Simulation summary

Task: estimate the DFT-PBEsol result for Mg6Bi3As [Cm].
Answer: frequency of the highest optical mode at Γ in the computed cell 282.0 cm^-1

Task: estimate the DFT-PBEsol result for C1b MgAgAs.
Answer: frequency of the highest optical mode at Γ in the computed cell 221.2 cm^-1 and VRH Poisson's ratio 0.420